{"formula": "Cs2HfF6", "sg": "P63mc", "xc": "r2SCAN", "total magnetic moment per atom [Bohr magnetons per atom]": 0.00}
{"formula": "RbVWBr6", "sg": "P-6m2", "xc": "r2SCAN+U+rVV10", "total magnetic moment per atom [Bohr magnetons per atom]": 0.00}
{"formula": "orthorhombic In2AlP3", "sg": "Cmc21, No. 36", "xc": "HSEsol", "total magnetic moment per atom [Bohr magnetons per atom]": 0.00}
{"formula": "cubic NiRuAl2", "sg": "Fm-3m, No. 225", "xc": "r2SCAN", "total magnetic moment per atom [Bohr magnetons per atom]": 0.00}
{"formula": "Li2Cr3O6", "sg": "C2/m", "xc": "r2SCAN", "total magnetic moment per atom [Bohr magnetons per atom]": 0.00}
{"formula": "trigonal bismuth telluride bromide", "sg": "P3m1, No. 156", "xc": "r2SCAN", "total magnetic moment per atom [Bohr magnetons per atom]": 0.00}
{"formula": "LaAg2", "sg": "P6/mmm", "xc": "r2SCAN", "total magnetic moment per atom [Bohr magnetons per atom]": 0.00}
{"formula": "NbSeBr3", "sg": "P2/c", "xc": "r2SCAN+rVV10", "total magnetic moment per atom [Bohr magnetons per atom]": 0.00}
{"formula": "orthorhombic Sc5FeGe2", "sg": "Cmcm, No. 63", "xc": "PBEsol", "total magnetic moment per atom [Bohr magnetons per atom]": 0.00}
{"formula": "monoclinic Cs3Co2O5", "sg": "C2, No. 5", "xc": "r2SCAN+U", "total magnetic moment per atom [Bohr magnetons per atom]": 0.00}
{"formula": "La2MnAl", "sg": "Fm-3m", "xc": "r2SCAN", "total magnetic moment per atom [Bohr magnetons per atom]": 0.00}
{"formula": "orthorhombic SrCaAl", "sg": "Pnma, No. 62", "xc": "r2SCAN", "total magnetic moment per atom [Bohr magnetons per atom]": 0.00}
{"formula": "hexagonal Y166", "sg": "P6/mmm, No. 191", "xc": "r2SCAN", "remark": "the magnetic order is undecided", "total magnetic moment per atom [Bohr magnetons per atom]": 1.60}
{"formula": "tetragonal MnAu", "sg": "P4/mmm, No. 123", "xc": "r2SCAN", "total magnetic moment per atom [Bohr magnetons per atom]": 0.00}
{"formula": "monoclinic Zn2Mn3O5", "sg": "Cm, No. 8", "xc": "r2SCAN+U", "total magnetic moment per atom [Bohr magnetons per atom]": 0.00}
{"formula": "tetragonal Zr2Ni2Sn", "sg": "P42/mnm, No. 136", "xc": "r2SCAN", "total magnetic moment per atom [Bohr magnetons per atom]": 0.00}
{"formula": "ScZrNb", "sg": "I4mm", "xc": "PBEsol", "total magnetic moment per atom [Bohr magnetons per atom]": 0.00}
{"formula": "NaHF(BF4)", "sg": "Cc", "xc": "r2SCAN", "total magnetic moment per atom [Bohr magnetons per atom]": 0.00}
{"formula": "tetragonal Tl2CdGeSe4", "sg": "I-42m, No. 121", "xc": "r2SCAN+rVV10", "total magnetic moment per atom [Bohr magnetons per atom]": 0.00}
{"formula": "trigonal GdAl3Ge", "sg": "P3m1, No. 156", "xc": "r2SCAN", "total magnetic moment per atom [Bohr magnetons per atom]": 0.00}
{"formula": "rhombohedral indium monochloride", "sg": "R3, No. 146", "xc": "r2SCAN+rVV10", "total magnetic moment per atom [Bohr magnetons per atom]": 0.00}
{"formula": "tetragonal MnFeGaSe4", "sg": "I-4, No. 82", "xc": "r2SCAN", "total magnetic moment per atom [Bohr magnetons per atom]": 0.00}
{"formula": "AcMnO3", "sg": "Pm-3m", "xc": "r2SCAN", "total magnetic moment per atom [Bohr magnetons per atom]": 0.80}
{"formula": "CsAgCl3", "sg": "I4/mmm", "xc": "r2SCAN+rVV10", "total magnetic moment per atom [Bohr magnetons per atom]": 0.00}
{"formula": "orthorhombic ReTcB4", "sg": "Pmmn, No. 59", "xc": "r2SCAN", "total magnetic moment per atom [Bohr magnetons per atom]": 0.00}
{"formula": "monoclinic Mn3ReO6", "sg": "Pc, No. 7", "xc": "r2SCAN", "total magnetic moment per atom [Bohr magnetons per atom]": 0.00}
{"formula": "rhombohedral NiFe2TcO6", "sg": "R32, No. 155", "xc": "r2SCAN+U", "total magnetic moment per atom [Bohr magnetons per atom]": 0.20}
{"formula": "MgPdF6", "sg": "P-1", "xc": "r2SCAN+rVV10", "total magnetic moment per atom [Bohr magnetons per atom]": 0.00}
{"formula": "orthorhombic Ca2MgP2", "sg": "Pmmn, No. 59", "xc": "r2SCAN", "total magnetic moment per atom [Bohr magnetons per atom]": 0.00}
{"formula": "tetragonal BeV2O4", "sg": "I41/a, No. 88", "xc": "r2SCAN+U", "total magnetic moment per atom [Bohr magnetons per atom]": 0.00}
{"formula": "rhombohedral MnBO3", "sg": "R-3, No. 148", "xc": "r2SCAN+U+rVV10", "total magnetic moment per atom [Bohr magnetons per atom]": 0.80}
{"formula": "Te2BrCl", "sg": "C2/m", "xc": "r2SCAN+D4", "total magnetic moment per atom [Bohr magnetons per atom]": 0.00}